Simulation summary

Formula & Space group & System & Theory & Volume [Å³/atom] \\
\hline
Ti2V2NiZn & I-4m2 & - & r2SCAN+rVV10 & 14 \\
In4Sb3N & P-43m & - & PET-OMAD-S (machine-learned potential) & 29 \\
AgCu$_{2}$PS$_{4}$ & Pmn2$_{1}$, orthorhombic & - & LDA & 18 \\
Cs$_{2}$NbO$_{3}$F & I4mm, tetragonal & - & SevenNet-0 (machine-learned potential) & 20 \\
K4H2ClBr & P2/m & +1.5% biaxial strain in the (001) plane & PET-OMat-S (machine-learned potential) & 30 \\
Ta$_{2}$Si & I4/mcm, tetragonal & - & optB88-vdW & 16 \\
NaAgZnSnS4 & I-4 & - & r2SCAN+D3(BJ)+SOC & 23 \\
Zr$_{4}$TiCu & P4/mmm, tetragonal & - & PET-OMat-S (machine-learned potential) & 20 \\